formula, symmetry, functional, atomic volume [Å^3/atom]
N₂NbTa, Cm, PBE, 10.8